formula	symmetry	method	result
YFe4Ge2	P4_2/mnm, #136	r²SCAN	u_rms of Y along c at 298 K 0.079 Å; rms displacement of Y perpendicular to c at 298 K 0.081 Å; u_rms of Fe along c at 298 K 0.103 Å; rms displacement of Fe perpendicular to c at 298 K 0.082 Å; u_rms of Ge along c at 298 K 0.084 Å; rms displacement of Ge perpendicular to c at 298 K 0.085 Å
La3Si2O8F	C2/c, #15	r²SCAN	rms displacement of O along the a axis at 298 K 0.096 Å; square root of the b-axis mean-square displacement of O at 298 K 0.089 Å; u_rms of O along c at 298 K 0.088 Å; rms displacement of F along the a axis at 298 K 0.108 Å; square root of the b-axis mean-square displacement of F at 298 K 0.105 Å; u_rms of F along c at 298 K 0.150 Å
CoMn4O8	C2/m, #12	r2SCAN+U	rms displacement of Co along the a axis at 298 K 0.054 Å; square root of the b-axis mean-square displacement of Co at 298 K 0.053 Å; u_rms of Co along c at 298 K 0.067 Å; rms displacement of Mn along the a axis at 298 K 0.069 Å; square root of the b-axis mean-square displacement of Mn at 298 K 0.066 Å; u_rms of Mn along c at 298 K 0.076 Å
double perovskite Ca2CrSbO6	-	r2SCAN+U	rms displacement of Sb along the a axis at 298 K 0.050 Å; square root of the b-axis mean-square displacement of Sb at 298 K 0.049 Å; u_rms of Sb along c at 298 K 0.050 Å; rms displacement of O along the a axis at 298 K 0.075 Å; square root of the b-axis mean-square displacement of O at 298 K 0.077 Å; u_rms of O along c at 298 K 0.077 Å
Li4NCl	R-3m, #166	r²SCAN	u_rms of Li along c at 298 K 0.137 Å; rms displacement of Li perpendicular to c at 298 K 0.125 Å; u_rms of N along c at 298 K 0.095 Å; rms displacement of N perpendicular to c at 298 K 0.087 Å; u_rms of Cl along c at 298 K 0.129 Å; rms displacement of Cl perpendicular to c at 298 K 0.108 Å
NaFeO2 (sodium ferrite)	Pna2_1, #33	r2SCAN+U	rms displacement of O along the a axis at 298 K 0.104 Å; square root of the b-axis mean-square displacement of O at 298 K 0.097 Å; u_rms of O along c at 298 K 0.108 Å
Ni2ScTaO6	R3	r2SCAN+U	u_rms of Ni along c at 298 K 0.069 Å; rms displacement of Ni perpendicular to c at 298 K 0.066 Å; u_rms of Sc along c at 298 K 0.066 Å; rms displacement of Sc perpendicular to c at 298 K 0.064 Å; u_rms of Ta along c at 298 K 0.057 Å; rms displacement of Ta perpendicular to c at 298 K 0.056 Å
CaY2Te4	Imma, #74	r2SCAN+rVV10	rms displacement of Te along the a axis at 298 K 0.103 Å; square root of the b-axis mean-square displacement of Te at 298 K 0.104 Å; u_rms of Te along c at 298 K 0.104 Å